DFT results

Task: estimate the r2SCAN+U result for KFe2OF5 [Immm, No. 71].
Answer: mass per unit volume 3.56 g/cm3 and energy relative to the most stable decomposition products 51 meV per atom

Task: estimate the HSE06 result for NaMnF3 [Cmcm, No. 63].
Answer: calculated bandgap 5.03 eV

Q: What does r2SCAN+rVV10 give for Cs2PdAs2 [Cmcm, No. 63]?
A: The highest magnetic moment on any atom is 0.14 μ_B, the saturation magnetization is 0.06 T, the magnitude of the spin polarisation of the Fermi-level density of states is 47 % and the energy by which FM order is favored over the best competing order is 19 meV per magnetic atom.

Task: estimate the r2SCAN+rVV10 result for W2MoO2Br11 [P1, No. 1].
Answer: E_form -0.92 eV/atom

Q: What does r2SCAN give for NaCdIn [P-6m2, No. 187]?
A: The V/N is 24.9 A^3/atom.

Task: estimate the DD-RSH-CAM with spin-orbit coupling result for LiSrN [P42/mmc, No. 131].
Answer: calculated bandgap 1.59 eV

Q: What does r2SCAN give for CaNb3O6 [Immm, No. 71]?
A: The mass per unit volume is 5.65 g/cm3 and the cohesive energy is 6.72 eV/atom.

Task: estimate the HSE06 result for Ra2BiTaO6 [R-3, No. 148].
Answer: calculated bandgap 3.78 eV